Computed values

At the r2SCAN meta-GGA level, PdNi7W2 [C2/m] shows a B0 of 255 GPa.
At the r2SCAN+U level, BaTi4O6 [P4/mmm] shows a B0 of 175 GPa.
At the r2SCAN meta-GGA level, NaAg3Ge2O6 [P63/mcm] shows a B0 of 135 GPa.
According to r2SCAN+rVV10, chalcopyrite GaLiTe2 has a B0 of 31 GPa.
According to DFT (PBEsol), Ba4PbAcIn2O10 [P4/mmm] has a B0 of 97 GPa.
According to r2SCAN+rVV10, ordered K0.5Li0.5ScTe2 [R-3m] has a B0 of 37 GPa.
At the r2SCAN meta-GGA level, PbSr2O4 [Pbam] shows a B0 of 104 GPa.
According to r2SCAN meta-GGA, ordered Ga0.5Al0.5F3 [Fm-3m] has a B0 of 132 GPa.
According to r2SCAN meta-GGA, Al2La3O7 [I4/mmm] has a B0 of 189 GPa.
According to r2SCAN meta-GGA, AlGaZnGeN4 [P21] has a B0 of 192 GPa.
At the r2SCAN meta-GGA level, Na2Si6O13 [Aea2] shows a B0 of 47 GPa.
According to DFT (PBEsol), ZnPt4Y [F-43m] has a B0 of 185 GPa.
At the r2SCAN+rVV10 level, GaYCaGeO6 [I41/a] shows a B0 of 142 GPa.
At the r2SCAN meta-GGA level, BaB2O4 [Pbcn] shows a B0 of 66 GPa. In experiments on BaB2O4 (β, R3), the bulk modulus is 60.6 GPa.
According to r2SCAN meta-GGA, ordered Mg0.75Zn0.25O [I4/mmm] has a B0 of 173 GPa.
According to r2SCAN meta-GGA, Ag3Sb [P63/mmc] has a B0 of 86 GPa.
At the r2SCAN meta-GGA level, KTi13Ta3C11O8 [P3m1] shows a B0 of 90 GPa.
At the r2SCAN meta-GGA level, In8Au8Hf7Sc [F-43m] shows a B0 of 121 GPa.
At the r2SCAN meta-GGA level, IrOsY [Imma] shows a B0 of 217 GPa.
At the DFT (PBEsol) level, pyrochlore iridate Ir2Nd2O7 shows a B0 of 211 GPa.
At the r2SCAN+rVV10 level, Re2MoAs7 [I4/mmm] shows a B0 of 175 GPa.
At the r2SCAN meta-GGA level, ordered Zn3Ga5.5Al1.5Ge3N13 [P3] shows a B0 of 189 GPa.
According to r2SCAN+rVV10, CsPt2Se3 [R-3m] has a B0 of 33 GPa.
According to r2SCAN meta-GGA, TiSiN2 [Pmma] has a B0 of 212 GPa.